{"compound": "am-InGaZnO4", "system": "In atom (neighbours O at 1.99, 2.12 and 2.20 Å; H at 1.81 Å; nearest metal Ga at 3.17 Å; 1.81 Å from the defect) at an O vacancy holding one H (charge +1; as H on metal; the missing O was bonded to 3 In and 1 Zn; nearest metals In at 2.1 Å, In at 2.3 Å, In at 2.4 Å, Zn at 2.4 Å and Zn at 3.0 Å)", "method": "r²SCAN", "remark": "such values missed their lab check, which had only other elements; a learned potential made the glass", "quadrupole coupling C_Q of ¹¹⁵In [MHz]": -364, "field-gradient asymmetry η": 0.42}